ordered Sc3In0.25Al0.75 (space group P4/mmm) was studied in DFT-r2SCAN, where its avg. Bader vol. (Sc) equals 16.1 Å3, its avg. Bader vol. (In) equals 39.6 Å3 and its avg. Bader vol. (Al) equals 37.1 Å3. Within r2SCAN+U, ZnNiCrO(PO4)2 (space group Pnma) is found to have an avg. Bader vol. (Zn) of 10.7 Å3, an avg. Bader vol. (Ni) of 8.7 Å3, an avg. Bader vol. (Cr) of 6.9 Å3, an avg. Bader vol. (P) of 2.8 Å3 and an avg. Bader vol. (O) of 14.0 Å3. Pt9InSn2 (space group P4/mmm) was studied in DFT-r2SCAN, where its avg. Bader vol. (Pt) equals 17.2 Å3, its avg. Bader vol. (In) equals 12.8 Å3 and its avg. Bader vol. (Sn) equals 13.4 Å3. CsUOSe2 (space group P21/m) was studied in r2SCAN+rVV10, where its avg. Bader vol. (Cs) equals 38.3 Å3, its avg. Bader vol. (U) equals 19.5 Å3, its avg. Bader vol. (O) equals 18.5 Å3 and its avg. Bader vol. (Se) equals 39.0 Å3. Mg2Ru2Ga (space group P4/mbm) was studied in DFT-r2SCAN, where its avg. Bader vol. (Mg) equals 6.2 Å3, its avg. Bader vol. (Ru) equals 26.7 Å3 and its avg. Bader vol. (Ga) equals 18.3 Å3. Within DFT-r2SCAN, BaPd2Zn3 (space group Cmcm) is found to have an avg. Bader vol. (Ba) of 27.1 Å3, an avg. Bader vol. (Pd) of 21.1 Å3 and an avg. Bader vol. (Zn) of 16.8 Å3. La3AgSnSe7 (space group P63) was studied in r2SCAN+rVV10, where its avg. Bader vol. (Ag) equals 19.9 Å3, its avg. Bader vol. (La) equals 21.8 Å3, its avg. Bader vol. (Sn) equals 18.8 Å3 and its avg. Bader vol. (Se) equals 30.6 Å3. BaYTe2 (space group R3m) was studied in r2SCAN+rVV10, where its avg. Bader vol. (Ba) equals 30.9 Å3, its avg. Bader vol. (Y) equals 17.4 Å3 and its avg. Bader vol. (Te) equals 45.7 Å3. Within DFT-r2SCAN, Ba5Ag2In (space group I4/mcm) is found to have an avg. Bader vol. (Ba) of 37.3 Å3, an avg. Bader vol. (Ag) of 41.9 Å3 and an avg. Bader vol. (In) of 65.1 Å3. Within DFT-r2SCAN, Mg2FeH6 (space group Fm-3m) is found to have an avg. Bader vol. (Mg) of 5.4 Å3, an avg. Bader vol. (Fe) of 11.5 Å3 and an avg. Bader vol. (H) of 7.0 Å3. NaTl2InCl6 (space group I4/m) was studied in r2SCAN+rVV10, where its avg. Bader vol. (Na) equals 8.5 Å3, its avg. Bader vol. (Tl) equals 32.1 Å3, its avg. Bader vol. (In) equals 13.2 Å3 and its avg. Bader vol. (Cl) equals 30.2 Å3. Within DFT-r2SCAN, PtSi3As2 (space group P1) is found to have an avg. Bader vol. (Pt) of 23.7 Å3, an avg. Bader vol. (Si) of 13.5 Å3 and an avg. Bader vol. (As) of 23.7 Å3. Within DFT-r2SCAN, Ti3RhIr2 (space group P4/mmm) is found to have an avg. Bader vol. (Ti) of 9.1 Å3, an avg. Bader vol. (Rh) of 19.6 Å3 and an avg. Bader vol. (Ir) of 20.9 Å3. Within r2SCAN+U, Cs3RbPu2Br9 (space group C2/m) is found to have an avg. Bader vol. (Cs) of 42.9 Å3, an avg. Bader vol. (Rb) of 28.4 Å3, an avg. Bader vol. (Pu) of 22.9 Å3 and an avg. Bader vol. (Br) of 44.0 Å3. Within r2SCAN+rVV10, CaZrSb (space group I4/mmm) is found to have an avg. Bader vol. (Ca) of 15.1 Å3, an avg. Bader vol. (Zr) of 21.6 Å3 and an avg. Bader vol. (Sb) of 43.0 Å3. Within DFT-r2SCAN, Nb8N (space group P42/mnm) is found to have an avg. Bader vol. (Nb) of 17.5 Å3 and an avg. Bader vol. (N) of 10.2 Å3. C21H16OS (space group P-1) was studied in r2SCAN+rVV10, where its avg. Bader vol. (C) equals 10.8 Å3, its avg. Bader vol. (H) equals 6.7 Å3, its avg. Bader vol. (O) equals 14.7 Å3 and its avg. Bader vol. (S) equals 26.6 Å3. Within r2SCAN+U, BaCo2(AsO4)2 (BCAO) (space group R-3) is found to have an avg. Bader vol. (Ba) of 24.9 Å3, an avg. Bader vol. (Co) of 8.7 Å3, an avg. Bader vol. (As) of 7.7 Å3 and an avg. Bader vol. (O) of 14.1 Å3. Within DFT-r2SCAN, SrGa2O4 (strontium gallate) (space group P21/c) is found to have an avg. Bader vol. (Sr) of 17.6 Å3, an avg. Bader vol. (Ga) of 8.9 Å3 and an avg. Bader vol. (O) of 15.9 Å3. Within DFT-r2SCAN, La3NpO8 (space group Cmcm) is found to have an avg. Bader vol. (La) of 18.6 Å3, an avg. Bader vol. (Np) of 13.0 Å3 and an avg. Bader vol. (O) of 13.9 Å3. Sr3Ag2Au3 (space group Cmcm) was studied in DFT-r2SCAN, where its avg. Bader vol. (Sr) equals 20.4 Å3, its avg. Bader vol. (Ag) equals 25.6 Å3 and its avg. Bader vol. (Au) equals 32.7 Å3. Within DFT-r2SCAN, Cu5Sn (space group C2/m) is found to have an avg. Bader vol. (Cu) of 12.3 Å3 and an avg. Bader vol. (Sn) of 17.3 Å3. RbCeSeS (space group R3m) was studied in r2SCAN+rVV10, where its avg. Bader vol. (Rb) equals 28.6 Å3, its avg. Bader vol. (Ce) equals 21.3 Å3, its avg. Bader vol. (Se) equals 39.4 Å3 and its avg. Bader vol. (S) equals 35.6 Å3. Within r2SCAN+rVV10, YbAtF (space group P4/nmm) is found to have an avg. Bader vol. (Yb) of 16.2 Å3, an avg. Bader vol. (At) of 47.0 Å3 and an avg. Bader vol. (F) of 12.7 Å3.